DFT results

At the HSE level, S$_3$O$_9$ (R3m) shows a calculated minimum direct band gap of 7.58 eV.
At the HSE level, AlNaSiTeSe$_2$S (P1) shows a calculated minimum direct band gap of 2.83 eV and a calculated E$_g$^SOC of 2.82 eV.